DFT results

compound	system	method	remark	result
AlN(10-10), with one OH on each top Al and one H on each top N, after adsorbing 2.2 HF per nm²	0.93 nm² cell	r²SCAN+rVV10	a rebuilt layer, which a real surface needn't reach; from a provisional projection; the starting surface has a lower form	mean ICOHP in the starting surface of the aluminum–nitrogen back bonds that remain intact, surface Al subsequently bonded to 1 added F -5.43 eV; bond-averaged ICOHP for intact back bonds from surface Al with 1 added F to neighboring N, after modification -4.91 eV
initially clean β-Si3N4(10-10) surface after adsorption of 4.5 HF molecules per nm²	1.32 nm² cell	r²SCAN+rVV10	a rebuilt layer, which a real surface needn't reach; from a provisional projection	mean ICOHP in the starting surface of the silicon–nitrogen back bonds that remain intact, surface Si subsequently bonded to 1 added F -9.27 eV; bond-averaged ICOHP for intact back bonds from surface Si with 1 added F to neighboring N, after modification -8.35 eV